{"formula": "reaction Rh(Cp)* + O* → Rh* + cyclo[CH(O)CHCHCHCH]* on Rh(100)", "xc": "harmonic transition-state theory on r2SCAN+rVV10//rev-vdW-DF2", "remark": "the same calculation in rev-vdW-DF2 missed its lab check on barriers", "log10 of the forward rate constant in s⁻¹ at 200 °C, per site at unit coverages": -8.2, "log10 of the forward rate constant in s⁻¹ at 300 °C, per site at unit coverages": -4.8, "log10 of the forward rate constant in s⁻¹ at 400 °C, per site at unit coverages": -2.4, "log10 of the reverse reaction rate per site in s⁻¹ at unit coverages and 300 °C": 0.3}
{"formula": "H2O2* → 2 OH* on CO-precovered Ir(111) (7.8 CO/nm²)", "case": "lateral cell area: 1.03 nm²", "xc": "harmonic transition-state theory on RPBE//rev-vdW-DF2", "remark": "the layer rearranges into a higher form than its reference, and a lower one may exist; the reactant is unbound in this method, so this means little", "log10 of the forward rate constant in s⁻¹ at 200 °C": 10.9, "log10 of the forward rate constant in s⁻¹ at 300 °C": 11.2, "log10 of the forward rate constant in s⁻¹ at 400 °C": 11.4}